Computed values

4H-SiC [P63mc], Al on Si's site next to Cl on C's site, 4H polytype, charge +1, spin 1/2, on the hexagonal site of C and the hexagonal site of Si, about Cs symmetry, nucleus: Si with 4 C at 1.89 to 1.91 Å and 1 Si at 2.64 Å, 2.64 Å from the atom with the most spin by DD-PBE0 on HSE06 geometries (remark: rough, as it's sensitive to the k-mesh; the isotropic part lacks core polarization) => isotropic hyperfine interaction with the ²⁹Si nucleus 0.14 MHz, anisotropic HF interaction constant b for ²⁹Si (defined by A∥ = a + 2b) -1.39 MHz